Calculated properties

DFT (r2SCAN) run on Pd2Ag3Au2 [C2/m] finished: mean imaginary part of the interband dielectric function from 800 to 2500 nm = 23
DFT (r2SCAN) run on IrTiP [Pnma, No. 62] finished: R(450 nm) = 50 %, R(550 nm) = 53 %, R(633 nm) = 53 %, R(650 nm) = 54 %
DFT (r2SCAN) run on RhGeSe [P21, No. 4] finished: Ge 4s electron count per atom (filled states) = 1.5, centroid of the occupied Ge 4s PDOS (E_VBM = 0) = -8.21 eV, Ge 4p electron count per atom (filled states) = 2.4, centroid of the occupied Ge 4p PDOS (E_VBM = 0) = -3.11 eV, Rh 4d electron count per atom (filled states) = 8.2, centroid of the occupied Rh 4d PDOS (E_VBM = 0) = -2.88 eV
DFT (r2SCAN) run on Ga2Zn2Au4Sc3 [P-3m1, No. 164] finished: ρλ figure of merit along the worst transport axis = 19.7 ×10⁻¹⁶ Ω m²
DFT (r2SCAN) run on Zn4MgCa2Si3 [P-4m2, No. 115] finished: absolute value of the nuclear quadrupole coupling constant of magnesium = 7.34 MHz, highest-frequency Mg NQR line = 2.20 MHz
DFT (r2SCAN) run on LiCmO2 [P21/c, No. 14] finished: E_form = -2.94 eV per atom
DFT (r2SCAN) run on CaRhZnSi2 [I-4m2] finished: elastic shear modulus = 53.6 GPa, Young's modulus (Y) = 138 GPa, Poisson's coefficient ν = 0.29, ρ_calc = 5.21 g/cc, bulk modulus = 110 GPa, A^U = 0.21
DFT (r2SCAN) run on Bi4Ni4Hf3 [I-42m, No. 121] finished: electron band mass = 0.38 m0
DFT (r2SCAN) run on SnGaPd [Pnma, No. 62] finished: mean atomic volume = 19.8 Å³/atom
r²SCAN+rVV10 run on RbCeAuTe3 [Cmcm] finished: centroid of the occupied Au 5d PDOS (E_VBM = 0) = -3.94 eV, Te 5s electron count per atom (filled states) = 1.7, centroid of the occupied Te 5s PDOS (E_VBM = 0) = -10.61 eV, Te 5p electron count per atom (filled states) = 4.5, centroid of the occupied Te 5p PDOS (E_VBM = 0) = -2.03 eV
r²SCAN+rVV10 shifted to the HSE06 gap run on C14H13NO4S [P21, No. 4] finished: static index of refraction (electronic only) = 1.77, electronic contribution to the dielectric constant = 3.13, refractive index at a wavelength of 589 nm = 1.81, long-wavelength birefringence = 0.173, birefringence Δn at 589 nm = 0.200, V-number = 25
r²SCAN+rVV10 run on TlNa2KCl4 [P2/m, No. 10] finished: electron band mass = 0.81 m0
DFT (r2SCAN) run on Co2MnGe [Fm-3m] finished: σ_abs/V for a small spherical nanoparticle in water at λ = 400–700 nm = 7.2 μm²/μm³, σ_abs/V for a small spherical nanoparticle in water at λ = 700–1350 nm = 8.8 μm²/μm³
r²SCAN+rVV10 run on Sn2TeSe2 [Immm, No. 71] finished: DOS at the Fermi level = 0.35 per eV per atom
DFT (r2SCAN) run on Ti4NiSb2 [I4/mcm] finished: shortest Ni–Ni bond length = 2.39 Å, first-neighbor distance r(Ti–Ni) = 2.57 Å, first-neighbor distance r(Ti–Sb) = 2.82 Å
DFT (r2SCAN) run on Zr4Ge2CN [P-3m1, No. 164] finished: σ_abs/V for a small spherical nanoparticle in water at λ = 400–700 nm = 14 μm²/μm³, σ_abs/V for a small spherical nanoparticle in water at λ = 700–1350 nm = 6.5 μm²/μm³